| Formula | Space group | Case | Method | Remark | Result |
|---|---|---|---|---|---|
| Xe–Hf pair (neutral atoms, isolated) | - | lowest state found, E(AB) − E(A) − E(B) | scalar-relativistic PBE0 | not checked against measurements | pair potential V(r) at r = 0.4 Å 8374.6 eV; pair potential V(r) at r = 0.45 Å 5772.1 eV; pair potential V(r) at r = 0.5 Å 4112.7 eV; pair potential V(r) at r = 0.6 Å 2244.2 eV; pair potential V(r) at r = 0.7 Å 1282.1 eV; pair potential V(r) at r = 0.8 Å 761.1 eV |
| silicon carbodiimide nitride | Aea2, orthorhombic | Mg interstitial defect | HSE06 | a lower state may be missing; the carriers may be the host's own; a further charge may be stable; this method missed its lab check | maximum stable charge state, q_max 2 e; lowest stable defect charge state 0.00 e |
| CNC(CH3)(O)NC adsorbed on Rh(111) | - | - | rev-vdW-DF2 | this method missed its lab check | formation energy with CH4(g), NH3(g), H2O(g) and H2(g) as reference species 6.28 eV |
| α-cristobalite SiO2(101) with 2.4 -OSi(CH3)3 nm⁻² and 2.4 OH nm⁻² | - | etch step (*O)Si(CH3)3 + FNO(g) → (*O)SiF(CH3)2 + CH3(NO)(g) (FNO replacing CH3), cell area 1.63 nm² | rev-vdW-DF2//r2SCAN+rVV10 | not checked against measurements; a better way to the gas may need less; a structure isn't fully relaxed | E_des of the gaseous product 0.33 eV |
| dipalladium silicide | P-62m, hexagonal | (20-21) surface plane, outer planes as cut: Si/Pd/Pd/Pd at depths of 0.0/0.1/0.7/1.4 Å | r2SCAN+rVV10//rev-vdW-DF2 | not checked against measurements; the surface reconstructs far from this termination | surface energy per unit area (at mid-range chemical potentials) 1.96 J/m^2 |
| ordered Ga0.125Al0.875N | Cm, monoclinic | Ru interstitial defect, alloy with ordered site occupancies | G0W0 from r2SCAN + r2SCAN relaxation energies | a lower state may be missing; less sure for a partly filled d or f shell; an unsure finite-size correction; the host's gap may be too narrow; not converged with the cell's size; not checked against measurements | (3+/2+) level relative to the valence band maximum 0.91 eV |
| isolated slab with 2 metal-atom layers built from bulk ferroelectric Pca21 ZrO2 in the (111) orientation | - | bulk P ∥ c, clean slab | r2SCAN+rVV10 | not checked against measurements | average bond distance in metal layer 1 counting from the positively polarised surface 2.116 Å; average bond distance in metal layer 2 counting from the positively polarised surface 2.115 Å |
| wolfram | Im-3m, cubic | Pd_W at the 1/2⟨111⟩ edge dislocation, Burgers vector b = 1/2⟨111⟩, ξ = ⟨112⟩, glide on (110), linear defect density of 1 per 7.7 Å | PBEsol | - | dNN(Pd) in the bulk 2.76 Å; Löwdin charge of Pd in the bulk 0.33 e |
| In-Ga-Zn oxide (amorphous, 4:2:3 metal atomic ratio) | - | O atom (bonded to 1 In, 1 Ga and 1 Zn; 3.96 Å from the defect) at an O vacancy (charge 0; the missing O was bonded to 1 In, 1 Ga and 1 Zn; nearest metals Ga at 1.5 Å, Zn at 1.6 Å, In at 2.1 Å, In at 3.2 Å and In at 3.4 Å) | HSE06 on r2SCAN geometries | such values missed their lab check; a learned potential made the glass | C_Q (e²qQ/h) of ¹⁷O 5.76 MHz |
| rutile-based superlattice of TiO2 and SnO2 layered parallel to the (100) plane | - | 1 and 1 cation planes in turn, stress-free, space group Cmm2 | r2SCAN+rVV10 | not checked against measurements | effective number of nearest neighbors around Ti 5.7; maximum displacement of titanium atoms from their ideal sites 0.11 Å; maximum displacement of oxygen atoms from their ideal sites 0.06 Å |
| gas-phase reaction Hf(MeCp)2Me(OMe) + HF → Hf(MeCp)2MeF + MeOH | - | - | ωB97M-V//PBE0-D3(BJ) | not checked against measurements; the reactants first form a complex; the barrier from the reactants' complex may be much higher | single-step enthalpy of the transition state relative to separated reactants at 298 K -25.3 kJ/mol; ΔG^‡ at 298 K, 1 bar for one step, referenced to isolated reactants 23 kJ/mol; ΔG^‡ at 500 K, 1 bar for one step, referenced to isolated reactants 56 kJ/mol; ΔG^‡ at 700 K, 1 bar for one step, referenced to isolated reactants 89 kJ/mol |
| bare Cu2O(111) | - | ordered monolayer of the carboxylic acid C12H24O3 (R-COOH → RCOO* + H*, R = 11-hydroxyundecyl, H* on a surface anion), 4.84 molecules per nm², 3 per cell | optB88-vdW on rev-vdW-DF2 geometries | this kind of calculation missed its lab check; such changes were mostly too negative; a non-stoichiometric surface may be more stable; not every molecule is bonded to the surface; protons moved, so the layer isn't quite the equation's product; includes a rearrangement of the surface | coating-induced vacuum level shift without band bending -1.01 eV |
| the reaction CH2NH2* → CHNH2* + H* on Si-terminated hexagonal MoSi2(10-11) | - | - | harmonic transition-state theory on RPBE//rev-vdW-DF2 | - | log10(k_rev/s⁻¹) at 300 °C, per site at unit coverages 7.7 |
| Sb-doped polar orthorhombic ZrO2 (Pca2₁) with Sb on 6.25% of cation sites and charge-compensating vacancies on 1.56% of O sites | - | unstressed, one Zr30Sb2O63 special quasi-random structure, single-domain, long axis labelled 1, positive 3 along the polarization relative to the fluorite parent phase | LDA | not checked against measurements | piezoelectric coefficient e33 -1.56 C m⁻²; piezoelectric coefficient e31 -1.18 C m⁻²; piezoelectric coefficient e32 -1.61 C m⁻²; piezoelectric coefficient e15 -0.20 C m⁻²; piezoelectric coefficient e24 0.73 C m⁻² |
| elementary step H2O* → OH* + H* on the Ru/Si-terminated (110) surface of RuSi in the CsCl structure type | - | - | harmonic transition-state theory on RPBE//rev-vdW-DF2 | - | log10 of the forward rate constant in s⁻¹ at 200 °C 4.0; log10 of the forward rate constant in s⁻¹ at 300 °C 5.3; log10 of the forward rate constant in s⁻¹ at 400 °C 6.3; log10(k_rev/s⁻¹) at 300 °C, per site at unit coverages 3.3; log10 of the reactive uptake coefficient per gas-surface collision at T = 300 °C -9.5 |
| TaN | P-6m2 | dissolved Co, rich limits set by the pure elements or spontaneous vacancies, ignoring other compounds | PBEsol on r2SCAN geometries | the same calculation in r2SCAN missed its lab check | Q (V_Ta mechanism, equilibrium, Ta-rich, from the most stable site) 6.28 eV; equilibrium Ea for Ta-vacancy-assisted diffusion from the ground-state site, N-rich 3.61 eV |
| diamond cubic elemental silicon | - | Ca interstitial defect, overall spin moment 1 μB when the defect charge is +1, 2 μB when it is 0 | DD-r2SCAN | the spin is unsure; depends on the cell's size; such barriers missed their lab check, and real ones can be far lower | Marcus barrier for conduction-band electron capture by the +1 charge state 0.06 eV |
| YCo2Si2 | I4/mmm, tetragonal | r2SCAN-relaxed structure | LAK | - | ρ₀λ product along a (constant mean free path approximation) 21.0 ×10⁻¹⁶ Ω m²; (ρ₀λ)_c, constant mean free path 10.8 ×10⁻¹⁶ Ω m²; ρλ (constant λ, from direction-averaged σ) 16.0 ×10⁻¹⁶ Ω m² |
| exchange reaction TaF5(g) + Si2H6(g) → TaHF4(g) + SiH3SiH2F(g) | - | - | transition-state theory with Eckart tunneling on CCSD(T)//ωB97X-D3(BJ) | not checked against measurements; its basis overbinds saddles with such heavy atoms, so the barrier is probably too low | log10 of the high-pressure-limit rate constant (cm³ molecule⁻¹ s⁻¹) at 100 °C -23.9; log10 of the high-pressure-limit rate constant (cm³ molecule⁻¹ s⁻¹) at 200 °C -21.9; log10 of the high-pressure-limit rate constant (cm³ molecule⁻¹ s⁻¹) at 300 °C -20.5; log10 of the high-pressure-limit rate constant (cm³ molecule⁻¹ s⁻¹) at 400 °C -19.5 |
| Ge dangling-bond defect of the Ge_2O≡Ge type near the interface of Al2O3 on Ge(001) | - | interface 1 (Al2O3 on the upper Ge(001) face), 0.8 Å into the Ge | HSE06 | one site in one model; this method failed its lab check on Si and SiC | unrelaxed charge transition level (0 → -1, initial-state geometry) with respect to the valence band top of Ge 0.58 eV; ionic relaxation energy in charge state -1 after a vertical transition from charge state 0 0.48 eV; mass-weighted structural difference between the equilibrium geometries in charge states 0 and -1 3.5 amu^½ Å |
| Cl_Si substitutional defect at the Σ11 (113) symmetric [1-10]-tilt grain boundary in fluorite NiSi2 | - | most open Si substitutional site, solute coverage 1/0.72 nm⁻² | r²SCAN | not checked against measurements | impurity segregation energy with respect to a substitutional lattice site in bulk NiSi2 (negative if bound) -1.93 eV |
| otherwise H-covered Si(001)-2×1, with its top two layers of Ge | - | reaction Cl* + H* → HCl(g) (recombinative desorption) with one atom from each of two neighbouring top atoms that aren't dimerised (GeH-Cl and GeH-H), 2.36 nm² cell | r2SCAN+rVV10 | not checked against measurements | reaction energy to the separated products 0.50 eV |
| alpha-germanium | - | substitutional Ga dopant, defects of charge -1 at 1 × 10²⁰ cm⁻³, no scattering by free electrons or holes | PBEsol (partly with r2SCAN force constants) + T-matrix and Boltzmann transport | the same calculation in r2SCAN missed its lab check on dopants that give free carriers; the host's gap nearly or wholly closes in this functional | mean phonon-defect scattering rate at 0.5 THz (force-constant perturbation only) 0.0046 ns⁻¹; mean phonon-defect scattering rate at 1 THz (force-constant perturbation only) 0.084 ns⁻¹; mean phonon-defect scattering rate at 1.5 THz (force-constant perturbation only) 0.90 ns⁻¹; mean phonon-defect scattering rate at 2 THz (force-constant perturbation only) 11 ns⁻¹; mean phonon-defect scattering rate at 3 THz (force-constant perturbation only) 11 ns⁻¹; mean phonon-defect scattering rate at 4 THz (force-constant perturbation only) 0.43 ns⁻¹ |
| gas-phase reaction GaH2(OMe) → GaH(OMe) + H | - | - | a collision-limit estimate on ωB97M-V//PBE0-D3(BJ) | not checked against measurements | common logarithm of an upper bound on the high-pressure-limit rate constant in s⁻¹ at 200 °C -19.9; common logarithm of an upper bound on the high-pressure-limit rate constant in s⁻¹ at 300 °C -13.5; common logarithm of an upper bound on the high-pressure-limit rate constant in s⁻¹ at 400 °C -9.0 |